Computed values

[r2SCAN+rVV10] strontium bismuth antimonide (SrBiSb2) (P4/mmm): nearest neighbours (Bi–Sb) = 3.43 Å, nearest neighbours (Sr–Sb) = 3.43 Å
[r2SCAN+U+rVV10] iron plutonium chloride (Fe2PuCl8) (C2/m): band centre from the valence band top (filled shells, Cl 3p) = -2.63 eV